Calculations on Ni$_{9}$FeZr$_{2}$ [P4/mmm, No. 123] with DFT-r2SCAN yield a lattice constant a of 3.669 Å, a lattice constant c of 10.85 Å, a density of 8.710 g/cm³ and a mean distance to the nearest neighbour of 2.532 Å.

With DFT-HSE06, we obtain for AuNaC$_{2}$ [P4/mmm, No. 123] (+1% (001) biaxial strain) a lattice constant a of 3.831 Å, a lattice constant c of 5.208 Å, a density of 5.299 g/cm³, a mean distance to the nearest neighbour of 1.809 Å, a shortest distance from Au to its first shell of neighbours of 1.987 Å and a longest distance from Au to its first shell of neighbours of 1.987 Å.

Calculations on Ni$_{5}$V [Cmmm, No. 65] (-3% uniaxial deformation along [001]) with DFT-r2SCAN yield a lattice constant a of 3.543 Å, a lattice constant b of 10.54 Å, a lattice constant c of 3.427 Å, a density of 8.941 g/cm³, a mean distance to the nearest neighbour of 2.442 Å and a shortest distance from Ni to its first shell of neighbours of 2.429 Å.

Experimentally, TaS2 (R3m) has a = 3.335, c = 35.85 Å (hR6, hexagonal cell). Experimentally, TaS2 (trigonal) has a density of 7.16 g/cm³ (powder, x-ray diffraction). With rev-vdW-DF2, we obtain for 6R-tantalum disulfide [R3m, No. 160] a lattice constant a of 3.335 Å, a lattice constant c of 35.54 Å, a density of 7.133 g/cm³ and a mean distance to the nearest neighbour of 2.474 Å.